strontium interstitial in amorphous Al2O3, charge state +2, E_F at midgap, averaged over the lowest-energy site of each cell by HSE06 on r²SCAN geometries (remark: not checked against measurements; a learned potential made the glass) → solution energy (against a free Sr atom) -4.75 eV
gaseous Ga(NH2NH)(C2H5)2 by ωB97X-D3(BJ) → dipole moment 1.33 D
reaction of SiH4 with HI to form SiH3I and H2 in the gas phase by PW6B95-D3(BJ)//ωB97X-D3(BJ) (remark: the same calculation in ωB97M-V missed its lab check on activation energies) → activation enthalpy at 298 K (from separated reactants, singlet path) 148.6 kJ/mol
vacancy-compensated 12.5 cation% Y-doped ZrO2 in the polar Pca21 structure (3.12% of O sites vacant, layer-by-layer dopant filling of adjoining cation planes stacked along a), Zr28Y4O62 cell at its equilibrium lattice parameters by HSE06 hybrid DFT (remark: the polar phase is strongly distorted) → mean static permittivity (at fixed strain) 31.0, mean optical permittivity 4.53, static permittivity along the long axis a (at fixed strain) 22.6, static permittivity along b (at fixed strain) 33.4, static permittivity along the polar axis c (at fixed strain) 36.9